Q: What does DFT-r2SCAN give for rutile titanium dioxide (P42/mnm)?
A: The bulk modulus is 235 GPa.
When it is measured, the bulk modulus is 206 GPa (rutile).

Q: What does DFT-HSE06 give for epsilon-FeO(OH) (Pmn21)?
A: The largest atomic moment is 3.95 μB, the magnetisation is 0.00 T and the lead of parallel spins over the best other order is -185 meV per magnetic atom.
Experiment gives FeO(OH) (α (goethite), Pnma) an ordered moment of 4 μB (for Fe). Experiment gives FeO(OH) (goethite, Pnma) a saturation magnetisation of 0.0025 T (weak parasitic ferromagnetism, approximate).

Q: What does r²SCAN+U give for PbMnTc2O6 (P42mc)?
A: The volume is 11.8 Å³ per atom.

Task: estimate the DFT-r2SCAN result for La3Pt5Si (P-62m).
Answer: formation energy -1.18 eV per atom

Q: What does DFT-r2SCAN give for ThN2 (thorium dinitride) (Immm)?
A: The density is 9.81 g/cm³ and the cohesive energy is 6.36 eV/atom.

Task: estimate the DFT-r2SCAN result for V5Sb4 (I4/m).
Answer: largest atomic moment 1.86 μB, magnetisation 0.36 T and size of the spin polarisation at Fermi level 17 %

Q: What does DFT-r2SCAN give for Pr2O3 (praseodymium(III) oxide) (C2/m)?
A: The density is 6.75 g/cm³ and the energy above competing phases is 6 meV/atom.
In experiments on Pr2O3 (hexagonal, P-3m1), the density is 7.07 g/cm³ (printed as relative density).

Task: estimate the r²SCAN+U result for Rb2Co2O5 (Cmc21).
Answer: largest atomic moment 2.78 μB, magnetisation 0.00 T and lead of parallel spins over the best other order -419 meV per magnetic atom

Task: estimate the DFT-PBE result for Ca2IrAu (Fm-3m).
Answer: net magnetic moment 0.00 μB per atom

Q: What does DFT-r2SCAN give for Rb2Zn3SiP4 (C222)?
A: The volume is 22.5 Å³ per atom.

Task: estimate the r²SCAN+rVV10 result for K2Ta3Cl9 (C2/m).
Answer: theoretical least direct gap 1.49 eV

Q: What does r²SCAN+D4 give for BiGeTe3 (P-31m)?
A: The volume is 34.5 Å³ per atom.